At the HISS level, Al substituting for Zr near the a-ZrO2/a-Al2O3 interface (1.3 Å into the amorphous ZrO2 from interface 1, at a site bonded to 7 O) (remark: one site in one model; a metastable level in HSE06; not converged with the cell's size; the same calculation in HSE06 missed its lab check) shows a (0/-1) charge transition level above the a-ZrO2 VBM of 1.48 eV.